| Formula | Case | Theory | Shortest Ta-Cl distance (center to ligand) [Å] | Longest Ta-Cl distance (center to ligand) [Å] | Ta-O distance (center to ligand) [Å] | Smallest Cl-Ta-Cl angle [degrees] | Largest Cl-Ta-Cl angle [degrees] | Smallest Cl-Ta-O angle [degrees] |
|---|---|---|---|---|---|---|---|---|
| gaseous TaCl4(hfac)⁺ | doublet, cation of: tetrachloro(hexafluoroacetylacetonato)tantalum | ωB97X-D3(BJ) | 2.218 | 2.288 | 2.275 | 99 | 152 | 79 |